Computed values

SrAl2TiO6 (space group P4/mmm); PBE (remark: doubtful: it includes the strain energy of another functional's geometry); formation energy -2.70 eV atom⁻¹